CdIn$_{2}$SnN$_{4}$ (I$\bar{4}$2m, no. 121) by PBEsol+D3 → E$_{f}$ -0.13 eV/atom
Ba4Zn2Bi3P (Cm) by MACE-MPA-0 (machine-learned potential) → E$_{f}$ -0.76 eV/atom
In3P2Sb (P-4m2) by DFT-r2SCAN → E$_{f}$ -0.29 eV/atom
KLiO (F-43m) by SOGGA → E$_{f}$ -1.03 eV/atom
Al2MoVN4 (P3m1) by LAK (remark: doubtful: it includes the strain energy of another functional's geometry) → E$_{f}$ -0.83 eV/atom
AgInSn (Ima2) by TPSS (remark: doubtful: it includes the strain energy of another functional's geometry) → E$_{f}$ -0.05 eV/atom
HfMoN (P4/nmm, no. 129) by r2SCAN+SOC → E$_{f}$ -1.27 eV/atom
Nb$_{6}$NiPt (Pm$\bar{3}$, no. 200) by PET-OMat-S (machine-learned potential) → E$_{f}$ -0.25 eV/atom
Sb$_{2}$TlO$_{4}$F (C2/m, no. 12) by DFT-PBEsol → E$_{f}$ -1.23 eV/atom
SSe$_{2}$ (P4$_{1}$2$_{1}$2, no. 92) by SCAN (remark: doubtful: it includes the strain energy of another functional's geometry) → E$_{f}$ 0.29 eV/atom
Sr$_{4}$SnTe$_{5}$ (R$\bar{3}$m, no. 166) by DFT-r2SCAN → E$_{f}$ -1.66 eV/atom
magnesium metasilicate (R3c, no. 161) by DFT-PBEsol → E$_{f}$ -2.72 eV/atom; vs observed: MgSiO3 (enstatite, Pbca): formation enthalpy = -1545.1 kJ/mol (298 K)